{"compound": "La2NiGaSi2", "space_group": "Imm2", "system": "(010) surface, 4.2 Å film", "method": "DFT-r2SCAN", "remark": "doubtful: it includes the strain energy of another functional's geometry", "surface formation energy [J/m2]": 1.37}
{"compound": "SrSbO₂Cl (100) surface", "space_group": "Cmcm", "system": "slab thickness = 8.5 Å", "method": "DFT-HSE06", "surface formation energy [J/m2]": 0.75}